Computed values

Crystal & Symmetry & Case & Theory & Remark & Result \\
\hline
Zn$_2$SnSiAs$_4$ & I$\bar{4}$ & $\mathrm{Sb_{Sn}}$ & DD-RSH-CAM & - & E(+1/0) - E$_{VBM}$ 1.27 eV; E$_{CBM}$ - E(+1/0) 0.22 eV \\
Sc$_{0.369}$Y$_{0.631}$N & Fm$\bar{3}$m & random alloy & r2SCAN & - & ΔH$_f$ -1.98 eV/atom \\
MgAl10O16 & R3m & (11-20) surface, ending in half a plane of Al4O8 over MgAl6O8, from the bulk band edges & r2SCAN & - & E$_{vac}$ − E$_{CBM}$ 1.42 eV \\
HfGeO4 & I41/a & Cl on O's site & HSE06 & - & E(+1/-1) - E$_{VBM}$ 4.85 eV; E$_{CBM}$ - E(+1/-1) 1.39 eV \\
Na$_2$PdF$_4$ & P2$_1$/c & (001) facet, F termination above Na, from the bulk band edges & HSE06 & - & E$_{vac}$ − E$_{CBM}$ 2.78 eV \\
CuNbO3 & P21/c & Cu on Nb's site & r2SCAN with HSE06 band edges & further charges may be stable & E(-2/-3) - E$_{VBM}$ 1.26 eV; E$_{CBM}$ - E(-2/-3) 0.56 eV; E(-3/-4) - E$_{VBM}$ 1.45 eV; E$_{CBM}$ - E(-3/-4) 0.37 eV \\
CuTiPSe$_5$ & P$\bar{1}$ & $\mathrm{Br_{Se}}$, 2i Wyckoff site with reduced coordinates (0.06, 0.23, 0.53) & r2SCAN+rVV10 with HSE06 band edges & - & zero-phonon line for electron capture in charge state +1 0.67 eV; relaxation energy for electron capture in charge state +1 0.20 eV; average vibrational quantum for electron capture by a centre of charge +1 24 meV; lower bound on the electron–phonon coupling strength (Huang–Rhys S) for electron capture at defect charge +1 8.4; classical electron capture barrier for charge state +1 0.26 eV; free-to-bound emission peak (radiative electron capture, initial q = +1) 0.46 eV \\
Li$_3$LaAs$_2$ & P$\bar{3}$m1 & (0001) facet, half a layer of Li termination above Li and As & r2SCAN & - & specific surface energy 0.59 J m⁻² \\